1. Co3NiSi8 (Pmmm), neutral Si vacancy (next to 3 Co, 1 Ni and 6 Si), 24-atom cell, from the pure elements: r2SCAN meta-GGA formation enthalpy 2.32 eV
2. lithium iron phosphide (LiFeP) (P4/nmm), v$_{P}^{×}$ defect, 24-atom cell, from the pure elements: DFT (PBEsol) formation enthalpy 4.20 eV
3. GeSiC$_2$ (P3m1), v$_{C}^{×}$ defect (next to 4 Ge), 32-atom cell, from the pure elements: DFT (PBEsol) formation enthalpy 1.81 eV
4. gallium aluminum oxide (GaAlO$_3$) (P1), v$_{Ga}^{×}$ defect (4-fold site), 30-atom cell, from the pure elements: SevenNet-l3i5 (machine-learned potential) formation enthalpy 8.93 eV